Calculated properties

formula	symmetry	system	theory	remark	result	observed
NbSn2PtSe8	P2/m	-	SCAN	doubtful: it includes the strain energy of another functional's geometry	ΔE_f -0.46 eV atom⁻¹	-
Ti5Ta(10-10)	P-62m, no. 189	8.7 Å slab	DFT (r2SCAN)	doubtful: the cells may differ in a second way, such as a distortion that only some of them made, so their differences needn't come from the stated change	density of states N(E) averaged over approximately E_F ± 0.2 eV 1.560 states/eV per atom	-
Ca2AuCuP2	P-6m2	-	r2SCAN+SOC	doubtful: the average over energy may be far from the value at the Fermi level itself, and can even change the other way	density of states N(E) averaged over approximately E_F ± 0.4 eV 0.220 states/eV per atom	-
Ga3As2N	Cmc2_1, no. 36	-	PBEsol+D3	doubtful: it includes the strain energy of another functional's geometry	mixing energy relative to GaN and GaAs in the P63mc structure 88.72 meV/atom	-
chalcopyrite-type BeSiP2	-	-	hybrid DFT (HSE06)	-	calculated largest E_g near the Fermi energy 1.885 eV; calculated energy separation between the highest filled and lowest empty states 1.885 eV	-
ScAgCuIn	F-43m	(110) surface, 13.8 Å film	r2SCAN+D3(BJ)	-	vacuum work function 4.14 eV	-
Ga4Al2AsSb5	P1, no. 1	neutral vacancy on the Sb sublattice (site 5 of 5), 36-atom cell, chemical potentials of the pure elements	DFT-PBEsol	-	E_form 2.71 eV	-
Sr4CaCdAl14	I-42m, no. 121	-	DFT-PBEsol	-	calculated bandgap energy 0.00 eV	-
Ti5Ge3	P-31m	Ga substituting for Ge, 1 in 18	DFT-PBEsol	-	density of states N(E) averaged over approximately E_F ± 0.4 eV 0.737 states/eV per atom	-
SrMgRh2Ge2	P4mm	Ga substituting for Ge (site 1 of 2), 1 in 8	hybrid DFT (HSE06)	-	density of states N(E) averaged over approximately E_F ± 0.4 eV 0.305 states/eV per atom	-
Hf5Ti3C2N4	P1, no. 1	-	hybrid DFT (HSE06)	-	density of states N(E) averaged over approximately E_F ± 0.4 eV 0.247 states/eV per atom	-
BaNi2Ge(10-10)	P6_3/mmc, no. 194	10.7 Å slab	BEEF-vdW	-	vacuum work function 3.29 eV	-
BiSbSTe2	Cm, no. 8	-	PET-OMAD-S+D3(BJ) (machine-learned potential)	-	bulk elastic modulus 47 GPa	-
NiFe(101)	I4_1/amd, no. 141	12.5 Å slab	DFT-PBEsol	-	net magnetic moment μ 1.68 μB/atom	-
TaNb6Pd	I4/mmm, no. 139	-	DFT-PBEsol	-	density of states N(E) averaged over approximately E_F ± 0.4 eV 0.896 states/eV per atom	-
Ti2CoGa(110)	P4/mmm, no. 123	9.8 Å slab	DFT (r2SCAN)	-	vacuum work function 4.21 eV	-
HoRu2Si2	I4/mmm	(100) surface, 4.1 Å film	DFT (r2SCAN)	-	γ_surf 2.32 J/m^2	-
Hf2TaGe2(100)	P4/mbm, no. 127	10.3 Å slab	SevenNet-0 (machine-learned potential)	-	γ_surf 2.18 J/m^2	-
VPt3S3Se5	Cm	-	GAM	doubtful: it includes the strain energy of another functional's geometry	ΔE_f -0.12 eV atom⁻¹	-
Bi5Sb3S12	Pm, no. 6	-	rev-vdW-DF2	-	cell volume per atom 24.7 A^3/atom	-
Gd3CuSnS7	P63	-	DFT-PBEsol	-	a 9.781 Å; lattice parameter c 6.003 Å	a = 9.809 Å (hexagonal)
cubic barium zirconate	Pm-3m, no. 221	Li on the Zr site, 1 out of 8	r2SCAN+rVV10	-	substitutional energy 12.15 eV	-
MnCoNi2	I4/mmm	-	MEAM (force field)	-	bulk elastic modulus 184 GPa	-
GaAlBN3	P2_1, no. 4	Si on the B site, 1 out of 6	DFT (r2SCAN)	-	substitutional energy 2.36 eV	-